[r²SCAN] monoclinic Sc₆As₂Se₃S (space group C2/m): electron occupation of the 3d subshell per scandium atom = 1.9, barycentre of the filled part of the Sc 3d band referenced to the Fermi energy = -3.32 eV, electron occupation of the 4s subshell per arsenic atom = 1.6, barycentre of the filled part of the As 4s band referenced to the Fermi energy = -11.77 eV, electron occupation of the 4p subshell per arsenic atom = 4.1, barycentre of the filled part of the As 4p band referenced to the Fermi energy = -3.58 eV
[r²SCAN] monoclinic BaIn₃Sn₂ (space group C2/m) (remark: metallic, and in good metals electrons carry most of the heat): bulk/shear modulus ratio = 2.02, longitudinal sound velocity vL = 3.08 km/s, shear sound velocity = 1.68 km/s, Debye-averaged speed of sound = 1.87 km/s, Debye temperature θD = 177 K, minimum lattice thermal conductivity = 0.36 W m-1 K-1
[r2SCAN+rVV10] rhombohedral Rb₄PrHo₃Se₈ (space group R3̄m): m*_DOS (electrons) = 1.2 m_0, effective density of states in the conduction band at room temperature = 3.3e+19 per cm³, spacing of the two lowest CBs = 0.00 eV, effective hole mass = 0.71 m_0, valence band DOS mass = 1.4 m_0, effective density of states in the valence band at room temperature = 4.2e+19 per cm³
[r2SCAN+U] Ba2MnV2O8(OH) (space group P21/m): m*_DOS (electrons) = 4.8 m_0, effective density of states in the conduction band at room temperature = 2.6e+20 per cm³, energy difference from the first conduction band to the next with the same spin = 0.73 eV, absolute energy difference between the majority- and minority-spin conduction band edges = 1.52 eV, effective hole mass = 4.0 m_0, valence band DOS mass = 4.2 m_0
[r2SCAN+rVV10] monoclinic Rb₂CaCu₂Cl₆ (space group C2/m): electron occupation of the 4p subshell per rubidium atom = 6.0, occupied Rb 4p band center relative to the valence band maximum = -10.72 eV, electron occupation of the 3d subshell per copper atom = 9.8, occupied Cu 3d band center relative to the valence band maximum = -0.84 eV, electron occupation of the 3p subshell per chlorine atom = 5.7, occupied Cl 3p band center relative to the valence band maximum = -3.67 eV
[r²SCAN] CaCuAl (space group P-62m): formation energy from the elements = -0.2 eV per atom
[r²SCAN] rhombohedral Ni₂AuSi₄ (space group R3̄m): bulk modulus K = 162 GPa
[r²SCAN] tetragonal Ac₂PtN₂ (space group I4/mmm): Pt–N nearest-neighbor distance = 2.13 angstrom, Ac–N nearest-neighbor distance = 2.47 angstrom